LiTlSbBr6 (P312, no. 149) | r2SCAN+rVV10 | shortest Sb–Br bond length: 2.71 Å | shortest Li–Br bond length: 2.73 Å | shortest Tl–Br bond length: 3.14 Å
Fe4ZnAl5 (Pmmm, no. 47) | r2SCAN | shortest Fe–Al bond length: 2.53 Å | shortest Zn–Al bond length: 2.65 Å
Ta3Zn3C (Fd-3m, no. 227) | r2SCAN | shortest Ta–C bond length: 2.16 Å | shortest Zn–Zn distance: 2.52 Å
SrMg3Zn3 (P6_3/m, no. 176) | r2SCAN | shortest Zn–Zn distance: 2.77 Å | shortest Mg–Zn bond length: 2.79 Å | shortest Sr–Zn bond length: 3.03 Å
Sc2HfTaN4 (P2/m, no. 10) | r2SCAN | shortest Ta–N bond length: 2.21 Å | shortest Hf–N bond length: 2.22 Å | shortest Sc–N bond length: 2.24 Å
La2Ni16Al (R3m, no. 160) | r2SCAN | shortest Ni–Al bond length: 2.30 Å | shortest Ni–Ni distance: 2.37 Å | shortest La–Ni bond length: 2.93 Å
AuTa2S6 (C2/m) | r2SCAN+rVV10 | shortest Au–S bond length: 2.40 Å | shortest Ta–S bond length: 2.48 Å
SrAuGa2Al (Imm2, no. 44) | r2SCAN | shortest Au–Al bond length: 2.59 Å | shortest Au–Ga bond length: 2.61 Å | shortest Ga–Ga distance: 2.63 Å | shortest Sr–Ga bond length: 3.29 Å
Sc5TiAs6 (C2/m, no. 12) | r2SCAN | shortest Ti–As bond length: 2.65 Å | shortest Sc–As bond length: 2.71 Å
VF3 (P2_1/c, no. 14) | r2SCAN+U | shortest V–F bond length: 1.91 Å
Cu13SnVAs2S16 (Cc, no. 9) | r2SCAN | shortest V–S bond length: 2.21 Å | shortest Cu–S bond length: 2.25 Å | shortest As–S bond length: 2.26 Å | shortest Sn–S bond length: 2.41 Å
ordered Na1.5Li0.5ZrO3 (C2/m, no. 12) | r2SCAN | shortest Zr–O bond length: 2.11 Å | shortest Li–O bond length: 2.28 Å | shortest Na–O bond length: 2.32 Å
Sc4Pt2CuZn (R-3m, no. 166) | r2SCAN | shortest Sc–Cu bond length: 2.79 Å | shortest Sc–Pt bond length: 2.81 Å | shortest Sc–Zn bond length: 2.86 Å
MnH2P4O12 (P2_1/c, no. 14) | r2SCAN+U | shortest H–O bond length: 1.02 Å | shortest P–O bond length: 1.47 Å | shortest Mn–O bond length: 2.13 Å
Cs2HBO2 (Cmc2_1, no. 36) | r2SCAN | shortest H–B bond length: 1.29 Å | shortest B–O bond length: 1.34 Å | shortest Cs–O bond length: 2.98 Å
C11H18Cl2N4OZn (P-1, no. 2) | r2SCAN+rVV10 | shortest H–O bond length: 0.97 Å | shortest N–H bond length: 1.02 Å | shortest H–C bond length: 1.09 Å | shortest N–C bond length: 1.34 Å | shortest C–C distance: 1.39 Å | shortest N–Zn bond length: 2.01 Å
Nb6NiIr (Pm-3, no. 200) | r2SCAN | shortest Nb–Nb distance: 2.55 Å | shortest Nb–Ir bond length: 2.86 Å | shortest Nb–Ni bond length: 2.86 Å
TlMnInBr6 (P-31c, no. 163) | r2SCAN+U+rVV10 | shortest In–Br bond length: 2.69 Å | shortest Mn–Br bond length: 2.69 Å | shortest Tl–Br bond length: 3.25 Å
BaAg2Bi2 (P4/nmm) | r2SCAN+rVV10 | shortest Ag–Bi bond length: 2.78 Å | shortest Ba–Bi bond length: 3.69 Å
Ba3Mg (P4/mmm, no. 123) | r2SCAN | shortest Ba–Mg bond length: 3.77 Å | shortest Ba–Ba distance: 4.19 Å
Ba2SrMoO6 (I4/m, no. 87) | r2SCAN | shortest Mo–O bond length: 1.92 Å | shortest Sr–O bond length: 2.42 Å | shortest Ba–O bond length: 2.75 Å
Np2ClF6 (Immm, no. 71) | r2SCAN+U | shortest Np–F bond length: 2.30 Å | shortest Np–Cl bond length: 2.74 Å
Y2ZnS4 thiospinel | r2SCAN | shortest Zn–S bond length: 2.40 Å | shortest Y–S bond length: 2.73 Å
Ba2Pd2In (Cmmm, no. 65) | r2SCAN | shortest Pd–In bond length: 2.80 Å | shortest Ba–Pd bond length: 3.26 Å
Ti4Ta2WMo2 (P-1) | r2SCAN | shortest Ti–Mo bond length: 2.68 Å | shortest Ta–Mo bond length: 2.70 Å | shortest Ta–W bond length: 2.73 Å
Sr3Ca2Al5Sn (P-6m2, no. 187) | r2SCAN | shortest Al–Al distance: 2.70 Å | shortest Sr–Al bond length: 3.25 Å | shortest Sr–Sn bond length: 3.31 Å | shortest Ca–Al bond length: 3.52 Å
Ti2Rh5Ge (Pbam, no. 55) | r2SCAN | shortest Rh–Ge bond length: 2.51 Å | shortest Ti–Rh bond length: 2.63 Å
HfGeSi (Cmcm, no. 63) | r2SCAN | shortest Ge–Ge distance: 2.56 Å | shortest Si–Si distance: 2.62 Å | shortest Hf–Ge bond length: 2.72 Å
FrIO3 (R3m) | r2SCAN | shortest I–O bond length: 1.81 Å | shortest Fr–O bond length: 3.29 Å
K2BaSnTe4 (I-42m) | r2SCAN+rVV10 | shortest Sn–Te bond length: 2.79 Å | shortest Ba–Te bond length: 3.44 Å | shortest K–Te bond length: 3.44 Å
Sr16Mn8O29 (P1, no. 1) | r2SCAN+U | shortest Mn–O bond length: 1.85 Å | shortest Sr–O bond length: 2.43 Å
Tl4CePu3Se8 (R-3m, no. 166) | r2SCAN+rVV10 | shortest Pu–Se bond length: 2.93 Å | shortest Ce–Se bond length: 2.96 Å | shortest Tl–Se bond length: 3.29 Å